Simulation summary

At the binary-encounter-Bethe (BEB) theory on G0W0 levels//ωB97X-D3(BJ) level, gaseous HfMeF3 (name: trifluoro(methyl)hafnium) (remark: not checked against measurements) shows a total ionisation cross section σ_ion for 12 eV electrons of 0.110 Å², a total ionisation cross section σ_ion for 15 eV electrons of 0.496 Å², a total ionisation cross section σ_ion for 20 eV electrons of 2.50 Å², a total ionisation cross section σ_ion for 30 eV electrons of 5.75 Å², a total ionisation cross section σ_ion for 50 eV electrons of 8.84 Å² and a total ionisation cross section σ_ion for 70 eV electrons of 10.0 Å². At the RPBE on r²SCAN geometries level, interstitial Si in MoP (P-6m2) (remark: not checked against measurements) shows a Si defect formation energy (reference: elemental bulk Si) of 4.61 eV.